Computed values

TlBrF$_{4}$ (space group I4/mcm, tetragonal) by r2SCAN+rVV10 => field gradient Vzz at Br -157.77 10²¹ V/m², asymmetry η of the gradient at Br 0.01, quadrupole resonance frequency of ⁷⁹Br 588.82 MHz, quadrupole coupling of ⁷⁹Br 1177.64 MHz
KBaCu$_{2}$Sb$_{2}$ (space group P$\bar{3}$m1, trigonal) by r2SCAN meta-GGA => resistivity at 300 K of a square wire 8 nm wide in r2SCAN 27.9 μΩ cm
InAlSiO$_{4}$ (space group R3c, rhombohedral) by r2SCAN meta-GGA => energy of formation -2.7 eV/atom
barium cyanamide (space group R3c, rhombohedral) by r2SCAN+rVV10 => energy of formation -0.9 eV/atom; vs measured: BaCN2 (phase not stated): formation enthalpy = -63.8 kcal/mol (298 K)
fluorite-type strontium bromide by r2SCAN meta-GGA => density 4.05 g/cm³, energy above competing phases 11 meV/atom, cohesive energy 3.89 eV/atom; vs measured: SrBr2 (P4/n): density = 4.2 g/cm³ (297 K), cohesive energy = 3.81 eV per atom
Ar$_{2}$Hg (space group P$\bar{3}$m1, trigonal) by r2SCAN+D4 => net moment 0.0 μB/atom
vanadium dioxyfluoride (space group Cc, monoclinic) by r2SCAN meta-GGA => density 3.44 g/cm³, cohesive energy 5.45 eV/atom
hexagonal potassium bismuthide (space group P6$_{3}$/mmc, hexagonal) by r2SCAN+rVV10 => energy of formation -0.5 eV/atom; vs measured: formation enthalpy = -226.5 kJ/mol